Within r2SCAN+rVV10, the (0001) surface of BiGeTe3 (P-31c) is found to have a VBM depth below vacuum of 5.24 eV.
Within r²SCAN, the (221) surface of AgI (Fm-3m) is found to have a VBM depth below vacuum of 5.76 eV.
Within r²SCAN, the (11-20) surface of Ba4BiFe5O13 (P63mc) is found to have a VBM depth below vacuum of 4.61 eV.
The (21-34) surface of Gd3InO6 (R-3) was studied in r²SCAN, where its VBM depth below vacuum equals 4.67 eV.
Within r²SCAN, the (110) face of Rb2SnO3 (Cmcm, #63) is found to have a VBM depth below vacuum of 3.24 eV.
The (100) face of Rb2B4O7 (P-1, #2) was studied in r²SCAN, where its VBM depth below vacuum equals 4.44 eV.
The (101) face of BaIn2BiSb (Pnma, #62) was studied in r2SCAN+rVV10, where its VBM depth below vacuum equals 3.84 eV.
The (110) face of CuScZrS4 (Imma, #74) was studied in r²SCAN, where its VBM depth below vacuum equals 5.58 eV.
Within r²SCAN, the (011) face of PbGe2O6 (P2_12_12, #18) is found to have a VBM depth below vacuum of 7.44 eV.
Within r²SCAN, the (110) face of BiO2 (C2/c, #15) is found to have a VBM depth below vacuum of 5.13 eV.
The (100) face of Li2SiO3 (Cmc2_1, #36) was studied in r²SCAN, where its VBM depth below vacuum equals 6.18 eV.
Within r²SCAN, the (10-1) surface of Na2Se2O7 (C2/c) is found to have a VBM depth below vacuum of 7.71 eV.
Within r2SCAN+rVV10, the (001) face of LiMnAs (P4/nmm, #129) is found to have a VBM depth below vacuum of 3.55 eV.
Within r²SCAN, the (010) face of Cs2NaAlBi2 (Ibam, #72) is found to have a VBM depth below vacuum of 1.98 eV.
The (100) face of NbO(PO4) (P4_12_12, #92) was studied in r²SCAN, where its VBM depth below vacuum equals 8.83 eV.
The (110) face of Ga2Si2O7 (C2/m, #12) was studied in r²SCAN, where its VBM depth below vacuum equals 8.25 eV.